Computed values

| Compound | Space group | System | Method | Result |
|---|---|---|---|---|
| BaZn2As2 | P-3m1 | temperature: 600, bands: hse06, carriers: electrons, doping: 19 | AMSET without the carriers' screening of phonons (r2SCAN's bands fitted to HSE06's, with spin-orbit coupling) | n-type carrier mobility at 600 K computed with AMSET 106 cm² V⁻¹ s⁻¹; AMSET electron mobility along the second-best axis at 600 K 158 cm² V⁻¹ s⁻¹; POP share of the total electron scattering rate at 600 K (pure crystal) 91 %; polar optical phonon scattering rate of electrons in the pure crystal at 600 K 73.2 per ps; μn from AMSET at 600 K and 10¹⁹ electrons/cm³ 80 cm² V⁻¹ s⁻¹; electrical conductivity at an electron concentration of 10¹⁹ cm⁻³ and 600 K (AMSET) 128 S/cm |
| ScIrTe | Pnma | (111) surface | r2SCAN+rVV10 | specific surface energy 0.87 J/m² |
| Li2Pd2H3 | P4/mmm | - | r2SCAN | bulk modulus B0 94 GPa |
| ordered Cd0.5Zn0.5As2 | F222 | - | r2SCAN+rVV10 | bulk modulus B0 52 GPa |